DFT results

Calculations on CaPtAl in P4/nmm with MACE-MPA-0 (machine-learned potential) yield a K0 of 61 GPa.

With LDA, we obtain for Mo₂CuAl₃ in P6₃/mmc (remark: doubtful: it includes the strain energy of another functional's geometry) a formation energy from the elements of -0.19 eV atom⁻¹.

With r2SCAN+D3(BJ)-ATM, we obtain for As substituting for Te (site 1 of 4) in Cd10SSe5Te4 in P1 (1 in 8) (remark: doubtful: it includes the strain energy of another functional's geometry) a substitution energy E_sub of 1.42 eV.

Calculations on a BaCuSeF(100) slab in P4/nmm (6.2 Å thick film) with vdW-DF2 yield an electron affinity χ of 2.62 eV.

Calculations on a neutral V_Sc center (next to 10 Cu and 8 Ni) in Sc₂Ni₅Cu₅ in Pmmm (24 atoms/cell) with r2SCAN yield an average nearest-neighbor outward relaxation at the defect site of -0.007 Å and a maximum host-atom displacement of 0.126 Å.

Calculations on a Hf₂ZrNbN₄(100) slab in I4̄m2 (6.7 Å thick film) with HSEsol (remark: doubtful: it includes the strain energy of another functional's geometry) yield a surface energy of 1.73 J m-2.

With HSE06, we obtain for a MgAuZn₂(100) slab in I4̄m2 (12.2 Å thick film) a WF of 4.12 eV.

With GFN1-xTB (tight binding), we obtain for a neutral V_Se center (next to 1 Mo and 2 Re) in Mo₃ReS₄Se₄ in Pmm2 (24 atoms/cell) (remark: doubtful: it relaxed to a cell whose proportions differ from the given one's by over 8%) an average DOS within approximately ±0.4 eV of the Fermi level of 0.211 states/eV per atom.

Calculations on Mg₃IrCu in Cmcm with MS-B86bl yield an average DOS within approximately ±0.2 eV of the Fermi level of 0.405 states/eV per atom.

With r2SCAN+rVV10, we obtain for NbMo4Cr in P4/mmm an average DOS within approximately ±0.2 eV of the Fermi level of 0.612 states/eV per atom.

With vdW-DF, we obtain for a 2D form of Hf₃Ti₂S₄Se₆ in Cm (2L) (remark: doubtful) an E_vac − E_VBM of 5.57 eV.

Calculations on Pd₂AsTe in P2₁/c with PBEsol yield a θD from elastic constants of 221.6 K.

Calculations on a neutral V_Si center in Fe₁₃Si₃ in Pm3̄m (32 atoms/cell) with PBEsol+DMFT yield a largest persistent d-electron local moment in the paramagnet of 2.127 Bohr magnetons and a largest unscreened (instantaneous) d-shell local moment of 2.469 Bohr magnetons.

Calculations on an In₄AlP₅(100) slab in I4̄m2 (8.2 Å thick film) with LDA yield an E_vac − E_VBM of 5.29 eV.

With PBEsol, we obtain for Rh₄CuAl₅ in P4/mmm an average DOS within approximately ±0.2 eV of the Fermi level of 0.240 states/eV per atom, a Hill shear modulus of 101.8 GPa, an aggregate Young's modulus Y (VRH) of 259.6 GPa, an elastic tensor component C11 of 319.0 GPa, an elastic tensor component C12 of 128.7 GPa and an elastic tensor component C13 of 139.3 GPa.

With r2SCAN+D3(BJ)+SOC, we obtain for a neutral Te vacancy (site 2 of 2) in Y6Si2AsTe3 in P-1 (36-atom cell) an average DOS within approximately ±0.4 eV of the Fermi level of 0.297 states/eV per atom.